Simulation summary

compound, space group, case, theory, remark, result
nickeline (nickel arsenide), P6_3/mmc, "(11-20) surface, 5.5 Å thin film", LDA, -, density of states within about 0.4 eV of the Fermi level 0.679 states/eV per atom
Ni4AgCuSn2, R-3m, "Co substituting for Ni (next to 1 Ag, 3 Cu, 6 Ni and 4 Sn), under +1.6% of biaxial strain in the (0001) plane ({111} on the underlying cubic axes), 25% Co", PBEsol, -, density of states within about 0.4 eV of the Fermi level 0.743 states/eV per atom; spin polarisation near the Fermi level -21.25 %; net spin moment of the cell 0.919 μB; largest spin moment on one atom 0.755 μB
Hf2IrPtSi2, Pmc21, "Cu substituting for Pt, 1 in 4", PBEsol, -, density of states within about 0.4 eV of the Fermi level 0.429 states/eV per atom
rutile vanadium dioxide, P4_2/mnm, "substitutional chromium impurity at the vanadium site (Cr_V), 12.5% Cr doping", PBEsol, -, density of states within about 0.4 eV of the Fermi level 0.517 states/eV per atom; spin polarisation near the Fermi level 78.00 %; net spin moment of the cell 9.011 μB; largest spin moment on one atom 2.502 μB
Ge2Si3C3Sn2, P3m1, -, r²SCAN, -, density of states within about 0.4 eV of the Fermi level 0.078 states/eV per atom
TaNbN2, Pmm2, "C substituting for N (next to 4 Nb and 2 Ta), 12.5% C", PBEsol, doubtful, density of states within about 0.4 eV of the Fermi level 0.239 states/eV per atom
IrNi7Ge2Si6, Pm, "neutral silicon antisite on the germanium site (SiGe) (next to 1 Ir, 5 Ni and 2 Si), 32-atom supercell", PBE, -, density of states within about 0.4 eV of the Fermi level 0.298 states/eV per atom
ordered NbS1.5Se0.5, P3m1, "substitutional bromine impurity at the selenium site (BrSe), substituted fraction x = 1/4", optB88-vdW, -, density of states within about 0.4 eV of the Fermi level 0.599 states/eV per atom
Ga3PAsSb, P3m1, "neutral As vacancy, 24-atom cell", PBEsol, -, density of states within about 0.4 eV of the Fermi level 0.220 states/eV per atom
FeCoNi2B4, Pm, "substitutional manganese impurity at the iron site (MnFe), substituted fraction x = 1/4", LDA, -, density of states within about 0.4 eV of the Fermi level 0.409 states/eV per atom
AlB2-type NbB2, P6/mmm, "C substituting for B, under +1.2% of biaxial strain in the (0001) plane, 25% C", LDA, -, density of states within about 0.4 eV of the Fermi level 0.402 states/eV per atom
Ga6PNAs3Sb, Cm, -, r²SCAN, -, density of states within about 0.4 eV of the Fermi level 0.066 states/eV per atom
HfTiS2Se2, P-3m1, "substitutional tantalum impurity at the hafnium site (TaHf), substituted fraction x = 1/4", PBE+D3(BJ), doubtful, density of states within about 0.4 eV of the Fermi level 0.304 states/eV per atom
Ca3VCAs2, P-6m2, -, r²SCAN, -, density of states within about 0.4 eV of the Fermi level 0.517 states/eV per atom; spin polarisation near the Fermi level 28.81 %; largest spin moment on one atom 1.789 μB
Si2CGe, P3m1, "substitutional gallium impurity at the silicon site (GaSi) (3-fold site), substituted fraction x = 1/18", LDA, -, density of states within about 0.4 eV of the Fermi level 0.161 states/eV per atom
ordered MoSi0.5Ge1.5, Pmc2_1, "neutral germanium self-interstitial (Ge_i), 24-atom supercell", PBEsol, -, density of states within about 0.4 eV of the Fermi level 0.334 states/eV per atom